Computed values

Q: What does GGA-PBEsol give for orthorhombic TiMo₂TaSi₄ (Pmm2, No. 25) (-3% uniaxial strain along [010]) (remark: without LO-TO splitting)?
A: The highest-frequency Γ mode without LO–TO splitting is 442 cm-1.

Task: estimate the HISS+SOC result for rhombohedral ordered Cd₀.₂Hg₀.₄Zn₀.₄Se (R3m, No. 160) (+3.6% biaxial strain in the (0001) plane, other dimensions held).
Answer: theoretical lowest direct band-gap energy E_dir 0.908 eV, strain-induced change in total energy 26.19 meV atom⁻¹ and mean in-plane normal stress in the tension-positive convention 4.147 GPa

Task: estimate the r2SCAN+rVV10 result for orthorhombic CaLaAuCu (Amm2, No. 38).
Answer: atomic volume 25.0 Å3/atom

Task: estimate the PET-MAD-S 1.6 (machine-learned potential) result for RbCsZn2AsP (C2/m).
Answer: isotropic aggregate VS 2.397 km s⁻¹ and Debye temperature from elastic wave velocities 259.2 K

Task: estimate the HSE result for hexagonal Al₄Pt₂GaGe (P6̄m2, No. 187).
Answer: theoretical Eg 0.00 eV

Task: estimate the PET-OMat-S (machine-learned potential) result for V3Mo5 (P4/mmm).
Answer: atomic volume 14.8 Å3/atom

Q: What does r²SCAN give for rhombohedral ordered ZnSe₀.₆Te₀.₄ (R3m, No. 160)?
A: The formation energy from the elements is -0.70 eV/atom.

Task: estimate the mBEEF result for tetragonal TaAu₃ (P4/mmm, No. 123).
Answer: density of states within about 0.2 eV of the Fermi energy 0.505 states/eV per atom and avg. Fermi velocity vF 6.943 10⁵ m/s

Task: estimate the rVV10 result for hexagonal ordered Mo₀.₂₅W₀.₇₅Te₂ (P6̄m2, No. 187) (remark: without LO-TO splitting).
Answer: highest-frequency Γ mode without LO–TO splitting 258 cm-1

Task: estimate the MACE-MPA-0+D3(BJ) (machine-learned potential) result for trigonal CsTiO₆I (P312, No. 149).
Answer: C44 8.07 GPa, ν_VRH 0.335, isotropic aggregate VP 4.153 km s⁻¹, isotropic aggregate VS 2.068 km s⁻¹ and Debye temperature from elastic wave velocities 264.4 K

Task: estimate the LDA result for tetragonal Mn₂Bi (P4/nmm, No. 129) (remark: not the ground state).
Answer: theoretical Eg 0.00 eV

Q: What does SevenNet-l3i5 (machine-learned potential) give for orthorhombic ordered Nb₀.₅Ta₀.₅Mo₂ (Cmm2, No. 35)?
A: The VRH shear modulus G is 40.30 GPa, the E_Hill is 114.4 GPa, the ν_VRH is 0.419, the isotropic aggregate VP is 5.125 km s⁻¹, the isotropic aggregate VS is 1.916 km s⁻¹ and the Debye temperature from elastic wave velocities is 253.9 K.

Q: What does r2SCAN+rVV10 give for rhombohedral GeSc₂S₄ (R3m, No. 160)?
A: The hole conductivity effective mass (directional harmonic mean) is 1.154 m0.

Task: estimate the HISS result for trigonal ordered InP₀.₅As₀.₅ (P3m1, No. 156).
Answer: lowest zone-center optical phonon frequency (negative if imaginary) 33.06 cm-1

Task: estimate the HSE result for orthorhombic Pd₃Cu₅ (Cmmm, No. 65) (+2.4% uniaxial strain along [001]) (remark: doubtful: it relaxed to a cell whose proportions differ from the given one's by over 8%).
Answer: atomic volume 13.2 Å3/atom

Q: What does GGA-PBEsol give for rhombohedral Sr₂AgO₂I (R3̄m, No. 166)?
A: The CBM effective mass is 0.54 m0.

Task: estimate the MACE-MPA-0 (machine-learned potential) result for orthorhombic ordered Cs₀.₅Rb₀.₅NaZr₀.₅Ti₀.₅O₃ (Amm2, No. 38).
Answer: VRH shear modulus G 18.95 GPa, E_Hill 49.46 GPa, Γ-point frequency of the computational cell's topmost phonon branch 747.3 cm-1, ΔE_mix vs. Amm2 CsRbNa₂Ti₂O₆ and Amm2 CsRbNa₂Zr₂O₆ 6.030 meV atom⁻¹, ν_VRH 0.305 and isotropic aggregate VP 4.105 km s⁻¹

Q: What does rVV10 give for Ni3In (Pm-3m)?
A: The density of states within about 0.2 eV of the Fermi energy is 1.024 states/eV per atom, the avg. Fermi velocity vF is 2.287 10⁵ m/s, the near-EF spin polarization is -51.36 % and the maximum atom-resolved spin moment is 0.256 μB.

Task: estimate the r2SCAN+D3(BJ) result for trigonal ZrAs₂O₆F₂ (P3̄m1, No. 164).
Answer: formation energy from the elements -2.21 eV/atom

Task: estimate the HSE result for monoclinic Cu₂MgSiO₄ (C2/m, No. 12).
Answer: lowest zone-center optical phonon frequency (negative if imaginary) 114.2 cm-1

Task: estimate the r²SCAN result for tetragonal AgLaPt (P4/nmm, No. 129).
Answer: ρ0 × λ (∥ c) 17.18 10⁻¹⁶ Ω m²

Q: What does r²SCAN give for monoclinic Cs₂TeSOF₄ (Cm, No. 8)?
A: The CBM effective mass is 1.05 m0.

Task: estimate the BEEF-vdW result for MoCu2 (I4/mmm).
Answer: formation energy from the elements 0.19 eV/atom

Task: estimate the rVV10 result for monoclinic ordered Hf₀.₅Ti₀.₅S₂ (P2/m, No. 10).
Answer: formation energy from the elements -1.55 eV/atom